{"formula": "BiO(PO4)", "sg": "C2/c, no. 15", "xc": "r2SCAN", "capacity for Li down to 1.5 V [mAh/g]": 419, "change of volume with Li down to 1.5 V [%]": 43}
{"formula": "Co5(PO4)3", "sg": "P1, no. 1", "xc": "r2SCAN", "capacity for Li down to 1.5 V [mAh/g]": 416, "change of volume with Li down to 1.5 V [%]": 3}